Simulation summary

## Mg at the Σ11 symmetric tilt grain boundary of bcc Mo with boundary plane (113) and tilt axis [1-10], one solute atom per 0.99 nm²
PBEsol results
remark: the same calculation in r2SCAN missed its lab check
segregation energy from a substitutional site in bulk Mo (negative if bound) (most stable site): -1.10 eV